cubic Sr2YSbO6 (space group Fm-3m, #225), 121Sb nuclear gamma resonance (NGR) spectrum | DFT (r2SCAN) | δIS (Sb, rel. to InSb): 8.79 mm/s | nuclear quadrupole coupling constant of antimony: 0.00 mm/s
Rb2Cu2HfTe4 (space group C222) | r2SCAN+rVV10 shifted to the HSE06 gap | index of refraction along a at a wavelength of 589 nm: 2.93 | refractive index along the b axis at 589 nm: 2.78 | c-axis refractive index at 589 nm: 2.91
tetragonal Ag2AuI4 (space group P-42m, #111) | r2SCAN+rVV10 | volume per atom: 34 Å^3/atom
tetragonal NbRh6Sn (space group P4/mmm, #123) | DFT (r2SCAN) | average atomic basin volume of niobium from Bader analysis: 11.7 Å^3 | average atomic basin volume of rhodium from Bader analysis: 15.4 Å^3 | average atomic basin volume of tin from Bader analysis: 14.3 Å^3
LaNCl3 (space group P-1) | r2SCAN+rVV10 | La 5d orbital occupancy per atom: 1.2 | occupied La 5d band centre relative to the VBM: -1.68 eV | La 4f orbital occupancy per atom: 0.2 | occupied La 4f band centre relative to the VBM: -0.86 eV | N 2p orbital occupancy per atom: 3.0 | occupied N 2p band centre relative to the VBM: -3.58 eV
hexagonal Zr2NiSb2 (space group P63/mmc, #194) | DFT (r2SCAN) | plasma energy: 2.11 eV | vF,rms: 4.02 ×10⁵ m/s | ρ0 × λ: 47.7 ×10⁻¹⁶ Ω m² | smallest principal plasma frequency: 1.81 eV | maximum plasma frequency: 2.60 eV | product of resistivity and electron mean free path along the most favourable axis: 32.8 ×10⁻¹⁶ Ω m²
monoclinic In3SnBi4 (space group C2/m, #12) | r2SCAN+rVV10 | volume per atom: 30 Å^3/atom
monoclinic LiSb(BO3)2 (space group P21/c, #14) | DFT (r2SCAN) | mn* at 6° to the bc-plane normal: 0.90 mₑ | effective electron mass in the b direction: 1.2 mₑ | electron effective mass along a direction 6° from [001]: 2.7 mₑ
SrNbVO6 (space group P3) | DFT (r2SCAN) | C15: 20.8 GPa
tetragonal InSn3Te4 (space group P4/mmm, #123) | r2SCAN+rVV10 | In–Te nearest-neighbor distance: 3.14 angstrom | Sn–Te nearest-neighbor distance: 3.14 angstrom
Mg4NiGa (space group C2/c) | DFT (r2SCAN) | avg. Bader charge (Mg): 1.42 e | avg. Bader charge (Ni): -2.84 e | avg. Bader charge (Ga): -2.82 e
tetragonal ZrZn2Si (space group P4/mmm, #123) | DFT (r2SCAN) | reflectivity at 450 nm: 57 % | reflectivity at 550 nm: 51 % | reflectivity at 633 nm: 51 % | reflectivity at 650 nm: 50 %